Calculated properties

Compound & Case & Method & Remark & W 4f7/2 binding energy (referenced to the Fermi level, calibrated to one measured line) [eV] & Tungsten 4f7/2 core-electron binding energy shift (ΔCEBE) from the same level in the substrate [eV] \\
\hline
pristine W(110) & surface W atom (bonded to 10 W, and to C and Ru of the adsorbate; level with the adsorbate-free surface's top heavy atom) beside intact adsorbed RuCp2, adsorption density 0.88 nm⁻² & PBEsol ΔSCF on r²SCAN+rVV10 geometries & its lab check passed, but had no case like this; partly dissociated, with a bond stretched by over 18% & 31.33 & -0.06 \\